{"formula": "δ-TiN", "case": "O_i^× center, supercell size: 32 atoms, chemical potential limit: N-rich", "xc": "SevenNet-0 (machine-learned potential)", "formation energy [eV]": 1.13}
{"formula": "titanium chromium nitride (TiCrN2)", "sg": "P4/mmm", "case": "V_Cr^× center, 32 atoms per supercell, pure elements as reference", "xc": "PET-OMat-S (machine-learned potential)", "formation energy [eV]": 0.10}
{"formula": "copper chromium sulfide (CuCrS2)", "sg": "R3m", "case": "S_Cu^× center, in-plane strain: +3% biaxial, plane: (0001), cell size: 28 atoms, μi = μi(pure element)", "xc": "PET-OMat-S (machine-learned potential)", "formation energy [eV]": 1.69}
{"formula": "ordered Al0.25In0.75P", "sg": "P-43m", "case": "In_P^× center, 32 atoms per supercell, pure elements as reference", "xc": "r2SCAN meta-GGA", "remark": "doubtful", "formation energy [eV]": 3.27}